Crystal  Case  Method  Remark  Energy change on moving In from the film's middle to the site, negative if favorable [eV per In]
a free-standing (-111) film of 6 cation layers cut from monoclinic (P21/c) Hf0.5Zr0.5O2  Hf and Zr in alternate planes, bare, doped with 2 In for Hf and 1 O vacancy per 44 Å² cell, dopants in the outermost cation layer  LDA on r2SCAN+rVV10 geometries  the same calculation in r2SCAN+rVV10 missed its lab check  -0.971